oxygen vacancy near the a-SiO₂/a-InGaZnO₄ interface, 0.8 Å into the amorphous InGaZnO4 from interface 1, at a site bonded to 1 Ga + 1 In + 1 Si
functional: DFT-r2SCAN
remark: one site in one model; one charge is only metastable; the glass itself may hold the carrier; the same calculation in HSE06 missed its lab check
(+1/0) charge transition level above the VBM of amorphous InGaZnO₄: 1.76 eV

SiMe3Cl adsorbed on bare TiN(111), ending in Ti, coverage 1.08 per nm², reacted: split into SiC2H4 (on Ti), 3 × H (on Ti), CH2 (on Ti) and Cl (on Ti), 1 Si-C, 1 Si-Cl and 3 C-H bonds opened
functional: rev-vdW-DF2
remark: the same calculation in r2SCAN+rVV10 missed its lab check; other products may be lower
adsorption energy of the reacted state relative to the gas-phase molecule (negative if exothermic): -8.53 eV

bare copper(111), tricarbonyl(trimethylenemethane)ruthenium adsorbed on a full inhibitor layer of benzotriazole (bound by benzotriazole → C6H4N3* + ½ H2; 4.7 per nm²), less one molecule per cell,, 1.48 nm² cell, gas at 10 Pa
functional: transition-state theory on r²SCAN+rVV10
remark: not checked against measurements; with estimated vibrations
log10 of the fractional coverage of physisorbed or chemisorbed intact molecules in equilibrium with the gas at 250 °C, not counting reactions: -8.9

amorphous SiCN:H with a hydrogen content of 39 at.% (simulation cell Si₃₆N₂₂C₂₈H₅₄), reaction Si-N + H2 → Si-H + H-N of one molecule with one Si-N bond, at one 1.73 Å bond picked as typical, with the attacked Si bonded to 2 N and 2 C, and the leaving N to 1 H and 2 Si at angles of 121° and 123° to the bond, at the transition state
functional: r²SCAN+rVV10
remark: the glass is a bond-switching model
QTAIM charge of the attacked Si center: 2.88 e
partial charge (Bader) on the leaving N: -1.78 e
QTAIM charge of the molecule's attacking H atom: -0.58 e
AIM charge on the hydrogen atom being transferred: 0.42 e

an isolated pair of neutral Ba and W atoms, lowest electronic state found, head-on collision, by centre-of-mass energy
functional: scalar-relativistic r²SCAN
remark: not checked against measurements
classical turning point at 300 eV: 1.012 angstrom
classical turning point at 1000 eV: 0.758 angstrom
classical turning point at 3000 eV: 0.559 angstrom

a-GaZnO (Ga:Zn = 1:2), Zn atom (bonded to 4 O; 3.58 Å from the defect) at an O vacancy holding one H (charge -1; as H on metal; the missing O was bonded to 2 Ga and 1 Zn; nearest metals Zn at 1.6 Å, Ga at 1.8 Å, Zn at 3.0 Å, Ga at 3.2 Å and Zn at 3.3 Å)
functional: LAK on r²SCAN geometries
remark: such values missed their lab check; a learned potential made the glass; metals trap two of the electrons, and in HSE06 such forms are almost never as stable as charge +1
⁶⁷Zn quadrupolar coupling constant C_Q: 19.1 MHz

Sb + Tl system (two neutral atoms in free space), lowest electronic state found, relative to the separate atoms
functional: scalar-relativistic ωB97M-V
remark: not checked against measurements
two-body interaction energy at 0.9 Å separation: 561.4 eV
two-body interaction energy at 1 Å separation: 357.3 eV
two-body interaction energy at 1.1 Å separation: 227.8 eV

an isolated pair of neutral Y and Ag atoms, lowest electronic state found, head-on collision, by centre-of-mass energy
functional: scalar-relativistic LDA
remark: not checked against measurements
classical turning point at 1 eV: 1.965 angstrom
classical turning point at 3 eV: 1.857 angstrom
classical turning point at 10 eV: 1.653 angstrom
classical turning point at 30 eV: 1.419 angstrom
classical turning point at 100 eV: 1.148 angstrom
classical turning point at 300 eV: 0.915 angstrom

ZnO, Li at the Zn position, with the pure elements as reservoirs
functional: rev-vdW-DF2 with HSE06 band edges
remark: not checked against measurements
formation energy (E_F = E_g/2): 0.30 eV
most stable charge state with the Fermi level at midgap: -1 e

GaSb (F4̄3m), B on Ga's site at the antiphase boundary on (110), charge 0
functional: r²SCAN (VASP)
remark: not checked against measurements
ΔE_seg (site adjacent to the fault plane, nearest position, negative = segregation favored): -0.230 eV

Rh lattice-matched in-plane to an Pd(111) substrate
functional: RPBE
remark: the same calculation in r2SCAN+rVV10 missed its lab check on wetting; the slab's magnetism may be an artefact
differential formation energy per atom of monolayer 1, unstrained bulk metal reference (wetting if negative): 0.46 eV
energy per atom to add ML 2, referenced to strain-free bulk metal: 0.04 eV
energy per atom to add ML 3, referenced to strain-free bulk metal: -0.02 eV
change in surface free energy from the first ML at 0 K, with the metal chemical potential set to the bulk metal: 1.07 J m⁻²
binding energy per atom of the first monolayer relative to free atoms (positive = bound): 4.53 eV
burial energy per atom of the first monolayer, below the substrate's top layer: -0.27 eV

monoclinic ZrO₂, Hg at the Zr position, net spin 0 μB at charge 0 and 1 μB at charge -1, in a metastable form at charge 0
functional: DFT-HSE06
remark: a lower electronic state was found; one charge is never the lowest (negative U); the host also self-traps holes; such energies were too low in their lab check
Franck-Condon photoionization energy for hole release from charge 0: 2.11 eV